Simulation summary

Calculations on CdZn7O8 (P3m1) with DFT-HSE06 yield a theoretical widest gap near the Fermi level of 1.785 eV and a theoretical gap between filled and empty levels of 1.785 eV. With MACE-MPA-0 (machine-learned potential), we obtain for La2YNi2B2N3 (I4/mmm) a volume of 13.6 Å³/atom.